First-principles data

Ba4YSbO8 (111) surface (space group Cmmm, #65), terminated by O over 2 Ba by DFT-r2SCAN → specific surface energy 0.97 J m-2
AgCuAl2S4 (space group I-42m, #121), N-on-S substitution by DD-RSH-CAM (remark: further charges may be stable) → charge-state transition level (0/-) referenced to the VBM 1.77 eV, charge-state transition level (0/-) under the CBM 1.52 eV
PtV2Se6 (space group C2/m) by r2SCAN+rVV10 → geometric thickness of one layer (without vdW radii) 3.77 angstrom, centre-to-centre layer separation in the crystal 6.11 angstrom, shortest interatomic distance between layers 3.51 angstrom
C15 GdFe2 (100) surface, terminated by Gd over 2 Fe by DFT-r2SCAN → electron work function 2.69 eV